First-principles data

compound, space group, system, method, remark, A in the step energy per length β(w) = β0 + A/w² (w = terrace width) [meV Å]
Cu, Fm-3m, "step along [010] on the (100) surface, unreconstructed, one layer high", r2SCAN+rVV10 on rescaled PBEsol geometries, not checked against measurements; not resolved from the numerical error, 102
molybdenum (Mo), Im-3m, "[001] step on the (110) surface, unreconstructed, one layer high", PBEsol, not checked against measurements; not resolved from the numerical error, -195
ruthenium aluminide (RuAl), Pm-3m, "[1-11] step on the (110) surface, unreconstructed, one layer high", RPBE on rescaled PBEsol geometries, not checked against measurements; not resolved from the numerical error, -67
nickel monoaluminide (NiAl), Pm-3m, "[1-10] step on the (110) surface, unreconstructed, one layer high", LDA on rescaled PBEsol geometries, not checked against measurements; not resolved from the numerical error, 381